Computed values

Within HSE06 on r²SCAN geometries, an O atom (bonded to 2 Ga and 1 Zn; 2.76 Å from the defect) at interstitial H (charge -1; as a hydroxyl; nearest metals Ga at 2.3 Å, Zn at 2.5 Å, Zn at 2.8 Å, Zn at 2.9 Å and Zn at 3.0 Å) in amorphous gallium-zinc oxide (1:1 Ga:Zn) (remark: such values missed their lab check; a learned potential made the glass; metals trap two of the electrons, and in HSE06 such forms are almost never as stable as charge +1; includes a lasting rearrangement of the glass) is found to have a nuclear quadrupole coupling constant C_Q of ¹⁷O of 4.95 MHz.
Within PBEsol, molybdenum disilicide (MoSi₂) in No. 139 (C11b-type, [100] tensile loading, transverse and shear stresses relaxed) (remark: not checked against measurements; in r2SCAN an instability sets in before the peak) is found to have a nominal tensile strain at the stress maximum of 15 %.
SiCl₃F/δ-Ni₂Si(100) (Ni-terminated, axes b < a < c) was studied in optB88-vdW//rev-vdW-DF2 (remark: the same calculation in rev-vdW-DF2 missed its lab check), where its Ead (negative = bound) equals -0.93 eV and its reaction energy of formation from gaseous HF, SiH₄, HCl and H₂ equals -4.69 eV.
Within r²SCAN+rVV10, the reaction Si-H + H2S → Si-SH + H2 of one molecule with one Si-H bond in hydrogenated amorphous silicon carbonitride (a-SiCN:H, 39 at.% H, Si₃₆N₂₂C₂₈H₅₄ cell) (at one 1.49 Å bond picked for a low transition state, with the attacked Si bonded to 1 H, 2 N and 1 C, and the leaving H to 1 Si, in the product) (remark: the glass is a bond-switching model) is found to have a q_Bader(attacked Si) of 2.87 e and an AIM charge on the sulfur atom from the reactant molecule of -0.65 e.
the precursor complex for gas-phase conversion of Si(CH₃)₃(OCH₃) and Si(OH)(OSiH₃)₃ into Si(OH)(CH₃)₃ and Si(OCH₃)(OSiH₃)₃ (singlet; second reactant: a molecular model of a lone silanol; surface modeled: silica) was studied in ωB97X-D3(BJ), where its silicon–oxygen distance of the longer bond formed during the reaction equals 3.81 Å and its bond order from Mayer analysis of the longer Si–O bond formed on going from reactants to products equals 0.00.
Within rev-vdW-DF2, an adlayer of NH2 on Ru(10-15) (1.35 nm² cell) (remark: at best metastable in rev-vdW-DF2; a forced packing, past saturation) is found to have an adlayer formation energy per adsorbate at 17.7/nm², with gaseous NH₃ and H₂ as reference states of 0.30 eV.
the I-loss channel forming MoI₃⁻ in DEA to gaseous MoI₄ was studied in r²SCAN-D4//ωB97X-D3(BJ) (remark: not checked against measurements), where its thermochemical threshold at 0 K equals -0.34 eV.
The reaction Cl* + H* → HCl(g) (recombinative desorption) at the two atoms of one dimer (Si-Cl and Si-H) on Si₀.₅Ge₀.₅(001)-(2×1) with H background coverage around the reaction site, fully strained to Si (−2.0%) (A = 2.36 nm² per surface cell) was studied in HSE06-D3(BJ)//r²SCAN+rVV10 (remark: r2SCAN+rVV10 missed its lab check on barriers; no saddle was found; one random arrangement of the alloy), where its reaction barrier equals 2.97 eV.